Compound & System & Theory & Remark & Result \\
\hline
gas-phase reaction TiCl2(NMe2)2 → TiCl(NMe2)2 + Cl & - & a collision-limit estimate on PBE0-D3(BJ) & not checked against measurements & upper bound on log10(k∞/s⁻¹) at 200 °C -30.8; upper bound on log10(k∞/s⁻¹) at 300 °C -22.5; upper bound on log10(k∞/s⁻¹) at 400 °C -16.6 \\
Mo(110) (clean surface) & reaction Mo(CO)6 → Mo(CO)6* (between the inhibitors) at a full inhibitor layer of C6H6 (bound by C6H6 → C6H5* + ½ H2; 2.6 per nm²), supercell area 1.54 nm², p$_{gas}$ = 10 Pa & transition-state theory on optB88-vdW//r2SCAN+rVV10 & not checked against measurements; from a constrained structure, not a true saddle; the inhibitors move aside, over an unknown barrier; the top may be a constrained point on the way into the layer; with estimated vibrations & k$_B$ T² d ln k/dT for the reaction from the adsorbed state at 250 °C 0.61 eV; lg(k/s⁻¹) for the reaction starting from the adsorbed state, 250 °C 4.9; lg(k$_{rev}$/s⁻¹), T = 250 °C -10.6; log10 of the reactive sticking probability at 250 °C -6.6 \\